Formula, System, Theory, Smallest distance between an nitrogen atom and any molybdenum atom [Å], Bader-analysis charge state of the nitrogen solute (negative = electrons gained) [e], "Grain boundary expansion relative to the clean boundary, measured along the boundary normal [Å]"
"N at the Σ3 symmetric tilt GB (coherent twin, plane (112), axis [1-10]) in bcc Mo", "interstitial impurity, 2.74 impurity atoms per nm²", r2SCAN, 2.03, -1.55, 0.13